Simulation summary

Crystal & Symmetry & Method & E$_{form}$ [eV/atom] \\
\hline
Ag3FeCl6 & P21/c & r2SCAN+U+rVV10 & -0.79 \\